First-principles data

When BaLaSi₄ (P6/mmm) is calculated with PET-OMAD-S (machine-learned potential), the stiffness matrix element C44 is 50.52 GPa.

When ordered NiSe₀.₅S₀.₅ (R3m) (1 + 1 superlattice) is calculated with PET-OMat-S (machine-learned potential), the stiffness matrix element C44 is 44.84 GPa, the polycrystalline Poisson's ratio ν (Hill average) is 0.306, the longitudinal sound velocity v_l (polycrystalline) is 5.250 km s⁻¹, the polycrystalline transverse sound velocity is 2.775 km s⁻¹ and the Debye temperature from elastic constants is 375.3 K.

We ran PET-OMAD-S (machine-learned potential) on Ta₃Ti₃BSi₂ (P6̄2m) (1 + 1 superlattice) and found that its stiffness matrix element C44 is 98.45 GPa, its maximum zone-centre vibrational frequency of the computational cell is 658.9 cm-1, its polycrystalline Poisson's ratio ν (Hill average) is 0.266, its longitudinal sound velocity v_l (polycrystalline) is 5.630 km s⁻¹, its polycrystalline transverse sound velocity is 3.177 km s⁻¹ and its Debye temperature from elastic constants is 428.5 K.

When ordered Sn₀.₅Ge₀.₅SSe (P3m1) (1 + 1 superlattice) is calculated with PBE+D3(BJ), the stiffness matrix element C44 is 10.65 GPa and the polycrystalline Poisson's ratio ν (Hill average) is 0.266.

We ran rigid-ion Morse (force field) on ordered Mg₀.₅Zn₀.₅Sn₀.₅Si₀.₅O₃ (R3) (1 + 1 superlattice) and found that its stiffness matrix element C44 is 89.70 GPa, its maximum zone-centre vibrational frequency of the computational cell is 862.9 cm-1, its polycrystalline Poisson's ratio ν (Hill average) is 0.305, its longitudinal sound velocity v_l (polycrystalline) is 7.825 km s⁻¹, its polycrystalline transverse sound velocity is 4.147 km s⁻¹ and its Debye temperature from elastic constants is 641.7 K.

When ordered GaAs₀.₂₅P₀.₂₅Sb₀.₅ (P4̄m2) (1 + 1 superlattice) is calculated with GGA-PBE (remark: doubtful), the stiffness matrix element C44 is 41.01 GPa, the polycrystalline Poisson's ratio ν (Hill average) is 0.273, the empirical Vickers hardness estimate is 4.366 GPa, the longitudinal sound velocity v_l (polycrystalline) is 4.296 km s⁻¹, the polycrystalline transverse sound velocity is 2.401 km s⁻¹ and the Debye temperature from elastic constants is 268.6 K.

We ran GFN1-xTB (tight binding) on CuAu-ordered GaP₀.₅As₀.₅ (P4̄m2) and found that its stiffness matrix element C44 is 40.27 GPa, its polycrystalline Poisson's ratio ν (Hill average) is 0.279, its empirical Vickers hardness estimate is 4.929 GPa, its longitudinal sound velocity v_l (polycrystalline) is 4.923 km s⁻¹, its polycrystalline transverse sound velocity is 2.726 km s⁻¹ and its Debye temperature from elastic constants is 317.1 K.

When CsSnBrI₂ perovskite (P4/mmm) is calculated with GGA-PBEsol, the stiffness matrix element C44 is 4.86 GPa.